Computed values

the reaction HI* → H* + I* on Ru(0001) precovered with 11.8 F per nm², 1.02 nm² cell | optB88-vdW//rev-vdW-DF2 (remark: the same calculation in rev-vdW-DF2 missed its lab check on clean surfaces' barriers; the clean surface's value is doubtful) | ΔEa,app (covered − clean), with gas-phase reference states 0.81 eV